Na₂S(111) grown on AlAs(110)
functional: r2SCAN+rVV10
work of separation: 0.38 J/m²
shortest distance across: 2.30 Å
interface dipole: -2.08 eV

TiN(110) with a Li(110) overlayer
functional: r2SCAN+rVV10
work of separation: 2.55 J/m²
work of adhesion (at most twice the metal's surface energy): 1.10 J/m²
contact angle: 0 degrees
spacing: 1.85 Å

RuTe₂(110) grown on GaP(110)
functional: r2SCAN+rVV10
work of separation: 1.14 J/m²
shortest distance across: 2.47 Å
interface dipole: -0.46 eV

F-43m BeSe(110) on Pnma BaCu2Se2(001)
functional: r2SCAN+rVV10
work of separation: 0.69 J/m²
shortest distance across: 2.19 Å
interface dipole: -0.12 eV

TiSb₂(110) grown on tetragonal BaTiO₃(100)
functional: r2SCAN+rVV10
remark: this method failed a lab check: work of separation
work of separation: 0.84 J/m²

Cr(110) grown on BaAgSb(11-20)
functional: r2SCAN+rVV10
remark: this method failed a lab check: work of separation
work of separation: 2.06 J/m²

Fm-3m Rh2P(100) on P21/m HfTe3(001)
functional: r2SCAN+rVV10
work of separation: 2.27 J/m²
shortest distance across: 2.55 Å
contact potential: -0.33 eV

I4/mmm Ba2ZrO4(001) on P-4m2 HgCdTe2(001) [zincblende (100)]
functional: r2SCAN+rVV10
work of separation: 0.41 J/m²
shortest distance across: 2.21 Å
interface dipole: -1.41 eV

InSb(110) grown on AlGaAs₂(112) [zincblende (110)]
functional: r2SCAN+rVV10
work of separation: 0.64 J/m²
shortest distance across: 2.64 Å
interface dipole: -0.29 eV

Pm-3m SrMg(111) on P63/mmc Ti2AlC(0001)
functional: r2SCAN+rVV10
work of separation: 2.24 J/m²
shortest distance across: 2.96 Å
contact potential: -1.84 eV

ZnTe(110) grown on Cu₂ZnGeS₄(110)
functional: r2SCAN+rVV10
work of separation: 0.65 J/m²
shortest distance across: 2.35 Å
interface dipole: -0.09 eV

Pt₃Si(11-1) grown on Pd(111)
functional: r2SCAN+rVV10
work of separation: 3.83 J/m²
shortest distance across: 2.41 Å
contact potential: 0.10 eV

Pm-3m SrHg(100) on I41/amd Mo2N(001)
functional: r2SCAN+rVV10
work of separation: 2.03 J/m²
shortest distance across: 2.66 Å
contact potential: 0.03 eV

Imm2 Cu2SnTe3(010) on P-4m2 InGaSb2(112) [zincblende (110)]
functional: r2SCAN+rVV10
remark: this method failed a lab check: work of separation
work of separation: 0.92 J/m²

Pm-3m LiTl(110) on I4/mmm ZrH2(101)
functional: r2SCAN+rVV10
work of separation: 1.31 J/m²
shortest distance across: 1.94 Å
contact potential: -0.26 eV

Al(110) grown on trigonal La₂O₃(01-11)
functional: r2SCAN+rVV10
remark: this method failed a lab check: work of separation
work of separation: 1.09 J/m²

BaMg₂Sb₂(0001) grown on Sc₂S₃(001)
functional: r2SCAN+rVV10
work of separation: 0.70 J/m²
shortest distance across: 2.47 Å
interface dipole: -0.30 eV

CdTe(110) grown on tetragonal GeO₂(100)
functional: r2SCAN+rVV10
work of separation: 0.33 J/m²
shortest distance across: 2.40 Å
interface dipole: -0.77 eV

B-terminated VB₂(0001) with a Li(110) overlayer
functional: r2SCAN+rVV10
work of separation: 3.68 J/m²
work of adhesion (at most twice the metal's surface energy): 1.10 J/m²
contact angle: 0 degrees
spacing: 1.54 Å

LaCuOS(001) grown on SiC(110) (F-43m)
functional: r2SCAN+rVV10
work of separation: 1.84 J/m²
shortest distance across: 1.95 Å
interface dipole: -0.71 eV

NbSi₂(0001) with an AgMg(110) overlayer
functional: r2SCAN+rVV10
work of separation: 2.19 J/m²
work of adhesion (at most twice the metal's surface energy): 2.18 J/m²
contact angle: 0 degrees
spacing: 2.31 Å

Co₂MnSi(110) grown on Ca₃PN(110)
functional: r2SCAN+rVV10
remark: this method failed a lab check: work of separation
work of separation: 1.39 J/m²

InPS₄(100) grown on InN(11-20)
functional: r2SCAN+rVV10
work of separation: 0.60 J/m²
shortest distance across: 1.69 Å
interface dipole: 1.22 eV

InGaN₂(010) [wurtzite (10-10)] grown on Se(10-10)
functional: r2SCAN+rVV10
work of separation: 1.06 J/m²
shortest distance across: 1.90 Å
interface dipole: -0.77 eV